Simulation summary

compound; system; functional; remark; result
elementary step *BOC(CH3)(CHC(CH3)(O)) → *acac + *B over Ru(0001); acac: acetylacetonate; harmonic transition-state theory on optB88-vdW//rev-vdW-DF2; the same calculation in rev-vdW-DF2 missed its lab check on barriers; "log₁₀ of the forward rate constant k_f (s⁻¹) at 200 °C 0.0; log₁₀ of the forward rate constant k_f (s⁻¹) at 300 °C 2.3; log₁₀ of the forward rate constant k_f (s⁻¹) at 400 °C 3.9; lg(k_rev/s⁻¹) at 300 °C, site-normalised, unit coverages 7.2"
cyclo[CH(SiH)CHCHCHCH](ad) → C5H5(ad) + SiH(ad) step on the Si termination of C49-TiSi2(021) (unit cell with a < c < b); -; harmonic transition-state theory on optB88-vdW//rev-vdW-DF2; the same calculation in rev-vdW-DF2 missed its lab check on barriers; "log₁₀ of the forward rate constant k_f (s⁻¹) at 200 °C 8.1; log₁₀ of the forward rate constant k_f (s⁻¹) at 300 °C 9.2; log₁₀ of the forward rate constant k_f (s⁻¹) at 400 °C 10.0; lg(k_rev/s⁻¹) at 300 °C, site-normalised, unit coverages 8.3"
the reaction CH3NH2* → CH3* + NH2* on Mo/N-terminated β-Mo2N(001); -; harmonic transition-state theory on r²SCAN+rVV10//rev-vdW-DF2; the same calculation in rev-vdW-DF2 missed its lab check on barriers; "log₁₀ of the forward rate constant k_f (s⁻¹) at 200 °C -9.0; log₁₀ of the forward rate constant k_f (s⁻¹) at 300 °C -5.1; log₁₀ of the forward rate constant k_f (s⁻¹) at 400 °C -2.3; lg(k_rev/s⁻¹) at 300 °C, site-normalised, unit coverages -10.9; log10 of the reaction probability per gas-surface collision at 300 °C -8.8"
the reaction Mo(OH)* + H* → Mo* + H2O* on Si-terminated hexagonal MoSi2(10-11); -; harmonic transition-state theory on RPBE//rev-vdW-DF2; "the saddle is only one stage's, and another may be higher; DFT didn't follow the whole path"; "log10 of the site-normalized forward rate constant in s⁻¹ at unit coverages, 200 °C -8.1; log10 of the site-normalized forward rate constant in s⁻¹ at unit coverages, 300 °C -4.5; log10 of the site-normalized forward rate constant in s⁻¹ at unit coverages, 400 °C -2.0; lg(k_rev/s⁻¹) at 300 °C, site-normalised, unit coverages 10.2"